Simulation summary

WCuAl2 (space group Cmmm) by r2SCAN meta-GGA → electric field gradient (EFG) V_zz at tungsten nuclei -30.4 ×10²¹ V/m², η_Q(W) 0.01, electric field gradient (EFG) V_zz at copper nuclei -5.20 ×10²¹ V/m², η_Q(Cu) 0.04, magnitude of C_Q(Cu) 27.6 MHz, highest Cu NQR frequency 13.8 MHz
Rb5Hg19 (space group I4/m) by r2SCAN meta-GGA → Rb 4p PDOS per atom integrated over occupied states 6.0, occupied Rb 4p band center relative to the Fermi level -12.64 eV, Hg 5d PDOS per atom integrated over occupied states 10, occupied Hg 5d band center relative to the Fermi level -7.47 eV
Y2Ni5Zn5 (space group Pmmm) by r2SCAN meta-GGA → ρλ product along the least favorable axis 20.1 ×10⁻¹⁶ Ω m²
CsCuIF (space group P3m1) by r2SCAN+rVV10 → electric field gradient (EFG) V_zz at cesium nuclei 4.86 ×10²¹ V/m², η_Q(Cs) 0.00, magnitude of C_Q(Cs) 0.403 MHz, highest Cs NQR frequency 0.086 MHz, electric field gradient (EFG) V_zz at copper nuclei -4.03 ×10²¹ V/m², η_Q(Cu) 0.00
Hf2Ir2Al (space group Immm) by r2SCAN meta-GGA → N(E_F) with SOC 0.61 per eV per atom, spin-orbit-corrected cohesive energy E_coh 6.64 eV per atom
bcc La by r2SCAN meta-GGA → partial DOS of La 5d states at E_F per eV and La atom 1.24, partial DOS of La 4f states at E_F per eV and La atom 0.13
MgTi2Ni2 (space group P4/mbm) by r2SCAN meta-GGA → ε′(633 nm) 3.6, imaginary part of the dielectric constant at a wavelength of 633 nm 25
Zr4GaC2S (space group P-6m2) by r2SCAN meta-GGA → electric field gradient (EFG) V_zz at gallium nuclei -17.4 ×10²¹ V/m², η_Q(Ga) 0.00, magnitude of C_Q(Ga) 72.0 MHz, highest Ga NQR frequency 36.0 MHz, electric field gradient (EFG) V_zz at carbon nuclei 0.29 ×10²¹ V/m², η_Q(C) 0.00